Calculated properties

Within DFT-r2SCAN, C10H8I2N2Pt in C2/c (at 6 GPa) is found to have a hole effective mass (harmonic mean over directions) of 1.865 m_0.